Simulation summary

Q: What does PET-OMat-S (machine-learned potential) give for tetragonal lithium thiogallate (space group P$\bar{4}$m2, #115)?
A: The energy relative to the ordered I$\bar{4}$2d structure is 17.87 meV atom⁻¹.

Task: estimate the r2SCAN+SOC result for orthorhombic BaNiPb$_{2}$ (space group Cmcm, #63) (+1% uniaxial strain along [100]).
Answer: electronic density of states near the Fermi level (within about 0.2 eV) 0.637 states/eV per atom

Q: What does DFT-r2SCAN give for K2RbS6Yb3 (space group C2/m) (remark: doubtful)?
A: The average nearest-neighbour interatomic distance is 2.848 Å, the lattice parameter a is 6.958 Å and the b-axis length is 12.05 Å.

Q: What does rev-vdW-DF2 give for monoclinic TeSeO$_{4}$ (space group C2, #5)?
A: The E$_{form}$ is -0.93 eV per atom.

Q: What does TM give for MnFe8Pt3Pd4 (space group P4mm) (remark: doubtful: it includes the strain energy of another functional's geometry)?
A: The E$_{form}$ is -0.07 eV per atom.

Task: estimate the HSE06+D3 result for Sb4SSe3Te2 (space group R3m) (-3% biaxial strain in the (0001) plane).
Answer: mean atomic volume 27.3 A^3/atom

Q: What does r2SCAN+rVV10 give for tetragonal carbon dioxide (space group P4$_{2}$/mnm, #136)?
A: The lowest optical phonon frequency at Γ (imaginary shown as negative) is 108.6 cm⁻¹.

Q: What does DFT-HSE06 give for cubic iron mononitride (space group F$\bar{4}$3m, #216) (on the lattice of ZnN)?
A: The electronic density of states near the Fermi level (within about 0.2 eV) is 0.342 states/eV per atom and the largest atomic spin magnetic moment is 0.103 Bohr magnetons.

Q: What does DFT (LDA) give for C23H12F3NO6S4 (space group P-1)?
A: The average electron effective mass is 4.79 m_e.

Q: What does DFT (LDA) give for trigonal AgPtB (space group P$\bar{3}$m1, #164) (-3% uniaxial strain along [11-20], other dimensions held) (remark: doubtful: the cells may differ in a second way, such as a distortion that only some of them made, so their differences needn't come from the stated change)?
A: The electronic density of states near the Fermi level (within about 0.4 eV) is 0.369 states/eV per atom.

Q: What does HSE06+D3 give for Lu2S3 (space group R-3m) (-1% biaxial strain in the (0001) plane)?
A: The mean atomic volume is 25.1 A^3/atom.

Task: estimate the MGGAC result for monoclinic Al$_{2}$Se$_{3}$S$_{2}$ (space group Cm, #8) (-2% uniaxial strain along [010]).
Answer: calculated VBM–CBM gap 2.48 eV

Q: What does DFT-PBEsol give for K2MnCl4Br2 (space group I4/mmm) (+1.2% uniaxial strain along [001])?
A: The mean atomic volume is 26.2 A^3/atom.

Q: What does DFT-HSE06 give for trigonal Ti$_{3}$TaTl$_{2}$C$_{2}$ (space group P3m1, #156)?
A: The E$_{form}$ is -0.65 eV per atom.

Q: What does DFT (LDA) give for tetragonal Nb$_{2}$MnIn (space group P4/mmm, #123) (-1.5% biaxial strain in the (001) plane)?
A: The electronic density of states near the Fermi level (within about 0.2 eV) is 0.783 states/eV per atom and the average electron speed at the Fermi level is 3.286 10⁵ m/s.

Task: estimate the DFT-HSE06 result for tetragonal Ba$_{4}$Zn$_{6}$TlGaSn$_{8}$ (space group I$\bar{4}$2m, #121).
Answer: electronic density of states near the Fermi level (within about 0.4 eV) 0.223 states/eV per atom

Q: What does DFT-r2SCAN give for α-hafnium?
A: The mass per unit volume is 13.34 g/cm^3, the average nearest-neighbour interatomic distance is 3.118 Å, the lattice parameter a is 3.194 Å, the unit-cell parameter c is 5.027 Å and the shortest interatomic distance involving Hf is 3.118 Å.
When it is measured, the density is 13.28 g/cm³ (298 K, from structural data) and a = 3.2, c = 5.06 Å (hexagonal).

Task: estimate the PET-MAD-S 1.6 (machine-learned potential) result for Sr3MoS6 (space group P21/c).
Answer: bulk modulus B$_{0}$ 53 GPa

Q: What does DFT-PBEsol give for BeCd3S2Se2 (space group R3m)?
A: The lowest optical phonon frequency at Γ (imaginary shown as negative) is 28.27 cm⁻¹.

Task: estimate the DFT-PBEsol result for tetragonal Ga$_{4}$C$_{2}$SSe (space group I$\bar{4}$, #82).
Answer: lowest optical phonon frequency at Γ (imaginary shown as negative) 101.3 cm⁻¹

Task: estimate the PET-OMAD-S (machine-learned potential) result for tetragonal Mg$_{3}$SnSe$_{2}$Te$_{2}$ (space group P4/mmm, #123).
Answer: lowest optical phonon frequency at Γ (imaginary shown as negative) -43.83 cm⁻¹

Task: estimate the DFT-PBEsol result for ZnTe (space group P63/mmc).
Answer: E$_{form}$ -0.14 eV per atom
As measured, ZnTe (F-43m) has a formation enthalpy of -28.5 kcal/mol, or -0.618 eV/atom (298 K).

Q: What does r2SCAN+rVV10 give for Hf5S2Se8 (space group C2/m)?
A: The average of the 6 shortest interatomic distances from the Hf site is 2.640 Å.

Task: estimate the DFT-r2SCAN result for V3Ir2 (space group P4/mmm).
Answer: electronic density of states near the Fermi level (within about 0.2 eV) 0.962 states/eV per atom